monoclinic WMoSi$_4$ in No. 12, (110) facet, 5.9 Å film by AM05 (remark: doubtful: it includes the strain energy of another functional's geometry) → surface energy 2.66 J/m2